First-principles data

compound; space group; system; functional; remark; result; measured
Ti3HgC2; P63/mmc; -; r2SCAN meta-GGA; -; bulk modulus 163 GPa; -
BaN2; P42/mnm; -; r2SCAN meta-GGA; -; formation energy per atom -0.62 eV per atom; BaN2 (C2/c): formation enthalpy = -41 kcal/mol (298 K)
Ga3As2P; Imm2; light: lamp, lifetime: 1, gap: HSE06, bands: semilocal; a photovoltaic cell's simulation (drift-diffusion, with HSE06's gap and AMSET on r2SCAN's bands); -; "PCE under the lamp 29.0 %; open-circuit voltage under lamp illumination 0.79 V; short-circuit responsivity under the lamp spectrum 468 mA/W; PV cell fill factor in lamplight 78 %"; -
RbBF4 (rubidium fluoroborate); Pnma; (210) facet; r2SCAN meta-GGA; -; E_surf 0.15 J/m²; -
Ba2Sr2BeO5; I-42m; -; r2SCAN meta-GGA; -; atomic volume 16.9 Å3/atom; -
SnCoNiS4; Pnma; -; r2SCAN+rVV10; -; formation energy per atom -0.42 eV per atom; -
BaNi2Cl6; Pbcn; -; r2SCAN+U; -; magnetization M 0.00 μB per atom; -
C18H16N4S2; P21/c; -; HSE06+D3; -; atomic volume 10.2 Å3/atom; -
BiCa2SrN3; Cmmm; -; r2SCAN meta-GGA; -; atomic volume 20.4 Å3/atom; -
NiFe3YCaSi4; Pmm2; no spin; r2SCAN meta-GGA; -; atomic volume 14.9 Å3/atom; -
CoSr2Se4; P4/nmm; -; r2SCAN meta-GGA; -; formation energy per atom -1.29 eV per atom; -
Cu2SiS3; Cmc21; -; HSE06 hybrid DFT; -; computed band gap 2.39 eV; Cu2SiS3 (phase not stated): band gap = 2.56 eV
Zr2SiO6; P2/c; -; r2SCAN meta-GGA; -; magnetization M 0.00 μB per atom; -
Pt4Zr3Th; Pmc21; -; r2SCAN meta-GGA; -; bulk modulus 161 GPa; -
CrSiTeO7; P21/c; -; r2SCAN+rVV10; the magnetic order is undecided; magnetization M 0.20 μB per atom; -
sarcopside-type trinickel bis(orthophosphate); P21/c; -; r2SCAN+U; -; "mean Li half-cell voltage on discharge to 1.5 V 2.77 V; specific capacity for lithium down to 1.5 V 439 mAh/g; relative volume change upon reaction with lithium down to 1.5 V 33 %; capacity fraction attributable to Ni if fully reduced 100 %"; -
Fe4ErP2; P42/mnm; -; r2SCAN meta-GGA; 4f levels left out; computed band gap 0.00 eV; -
Co2Li4Na2O5; Pmn21; -; r2SCAN+U; -; "G-modulus 30 GPa; modulus of elasticity in tension 79 GPa"; -
BaTe3 (barium tritelluride); P-421m; -; r2SCAN meta-GGA; -; "G-modulus 17 GPa; modulus of elasticity in tension 42 GPa"; -
(100) GaFeMn2 surface; Imm2; -; r2SCAN meta-GGA; -; E_vac − E_F 3.99 eV; -
Ti2GeWN6; R3; -; r2SCAN meta-GGA; -; computed band gap 1.11 eV; -
bixbyite In2O3; Ia-3; no spin; r2SCAN+rVV10; -; formation energy per atom -1.91 eV per atom; In2O3 (cubic, Ia-3): formation enthalpy = -925.79 kJ/mol (298.15 K)
Cu5C2S; P3; -; r2SCAN meta-GGA; -; atomic volume 12.6 Å3/atom; -
Au2Zn2O3; C2/c; -; r2SCAN meta-GGA; -; atomic volume 14.0 Å3/atom; -